orthorhombic Cu2ZnAl2Se5 in C222 by r²SCAN -> formation energy from the elements -0.76 eV/atom
scheelite-type hafnium orthosilicate in I41/a by r2SCAN, of the electrons alone, at long wavelengths -> n 2.006, refractive index anisotropy (Δn) 0.013
trigonal Fe5Ge2Te2 in P-3m1 by r²SCAN -> mean atomic volume 17.7 Å^3/atom
tetragonal calcium acetylide (CaC2) in I4/mmm by r²SCAN -> ρ 2.23 g/cm3, cohesive energy E_c 5.91 eV/atom [lab value: density = 2.22 g/cm³ (tetragonal, 298 K)]
Ti3V3Ge2B in P-62m by r²SCAN -> bulk modulus B_0 154 GPa
trigonal NaLi2LaBi2 in P-3m1 by r²SCAN -> shear elastic modulus 29.8 GPa, tensile modulus 70.3 GPa
CsReN2S in Pbcm by r²SCAN -> formation energy from the elements -0.50 eV/atom
β-barium fluorozirconate by HSE -> formation energy from the elements -4.03 eV/atom
cubic HoPtBi in F-43m by GGA-PBE -> formation energy from the elements -1.03 eV/atom
Na2CoO3 in C2/m by r2SCAN+U -> magnetic moment 0.00 μB/atom
Li4Pb2O3Cl2 in C2/m by HSE -> theoretical E_g 3.35 eV
trigonal Ag2SnBr6 in P-31m by r2SCAN+rVV10 -> magnetic moment 0.00 μB/atom
orthorhombic ferric oxychloride (FeOCl) in Pmm2 by r2SCAN+U -> max. atomic moment 3.56 μ_B, magnetic polarization J 0.00 T, min(E_non-FM) − E_FM -299.5 meV per magnetic atom
hexagonal SrCo5Ga6 in P6/mmm, double counting: fixed, kelvin: 600 by PBEsol+DMFT at 600 K with a fixed double counting -> magnetic-ion contribution to the states at the poorer edge of the DMFT gap (0 if there is no gap or a wide band sets it) 0.0 %
orthorhombic CrNiB in Pnma, ISPIN = 1 by r²SCAN -> ρ 7.52 g/cm3, cohesive energy E_c 4.98 eV/atom, DOS at the Fermi level 0.732 per eV per atom
rhombohedral Ni3Te2S2 in R-3m by r²SCAN -> magnetic moment 0.00 μB/atom
K3PdP2I in P21/m, gap: HSE06, wavelength: 589, thickness: 500 by r2SCAN+rVV10 -> theoretical Kane energy parameter of the lowest vertical band-to-band transition 0.00 eV
monoclinic FePd5H in Cm by r²SCAN -> magnetic moment 0.66 μB/atom
Ti7Ni16Si6 in Fm-3m, compare: mixture by PBEsol against the same mixture -> PBEsol decomposition energy ΔE_decomp (compound minus competing-phase mixture) 41 meV/atom
CrMnFe4As2 in Amm2 by r²SCAN -> mean atomic volume 14.0 Å^3/atom
orthorhombic NbNBr in Pmmn by r2SCAN+D3 -> ρ 5.37 g/cm3, decomposition energy ΔE_d (compound minus competing phases) 37 meV/atom, DOS at the Fermi level 0.23 per eV per atom
NaSc3O2N2 in R-3m by r²SCAN -> magnetic moment 0.00 μB/atom
orthorhombic Pt2RhO6 in Pnnm by r²SCAN (remark: the magnetic order is undecided) -> magnetic moment 0.11 μB/atom
Sr3LaP3 in Cc by r²SCAN -> formation energy from the elements -1.45 eV/atom